wurtzite ZnO, N<sub>O</sub> center; DD-RSH-CAM; shortest N–Zn bond length, q = +1: 2.01 Å; off-centre displacement of the N atom at charge +1: 0.13 Å; shortest N–Zn bond length, q = 0: 1.99 Å; off-centre displacement of the N atom at charge 0: 0.06 Å; shortest N–Zn bond length, q = -1: 1.92 Å; off-centre displacement of the N atom at charge -1: 0.00 Å
ZnTe [F-43m, #216], N<sub>i</sub> center; r2SCAN+rVV10; shortest N–Zn bond length, q = 0: 1.94 Å; shortest N–Zn bond length, q = -1: 1.88 Å; shortest N–Zn bond length, q = -3: 1.94 Å